Compound; Functional; Calculated band gap [eV]
alpha-selenious anhydride; HSEsol; 5.25